First-principles data

Cd3Hg5O8 (P1)
functional: r2SCAN+D3(BJ)
Cd–neighbour distance averaged over the 2 closest atoms: 2.302 Å

Cd2ZnNAs (No. 11)
functional: r²SCAN
Cd–neighbour distance averaged over the 2 closest atoms: 2.414 Å

intermetallic La2Cd3Ga2 (No. 12)
functional: r²SCAN
Cd–neighbour distance averaged over the 2 closest atoms: 2.829 Å